1. ZnAuTi₂ (No. 139): LDA (VWN)+SOC calculated band-gap energy 0.00 eV
2. Nb2Se3Te (P-6m2): SCAN+rVV10 calculated band-gap energy 0.00 eV